formula & case & theory & remark & Ga 1s binding energy shift without final-state effects, relative to the Ga average in the defect-free film [eV] & initial-state contribution to the Ga 1s binding energy shift, referenced to the same atom with no defect present [eV] \\
\hline
Ga$_2$O$_3$ with an amorphous structure & Ga atom (bonded to 4 O; 3.61 Å from the defect) at an O vacancy (charge 0; the missing O was bonded to 3 Ga; nearest metals Ga at 1.6 Å, Ga at 1.6 Å, Ga at 1.9 Å, Ga at 3.4 Å and Ga at 3.5 Å) & DFT (r2SCAN) & not checked against measurements; a learned potential made the glass; with the core hole its sign may differ & 0.37 & -0.07 \\